Calculated properties

We ran PBEsol+DMFT on V4C2SSe [P-6m2] (on the lattice of Ti4C2SSe) and found that its maximum long-time d-shell magnetic moment in the paramagnetic phase is 0.317 μ_B, its instantaneous d-shell moment (maximum over sites) is 1.844 μ_B and its quasiparticle mass enhancement factor m*/m_b is 1.370.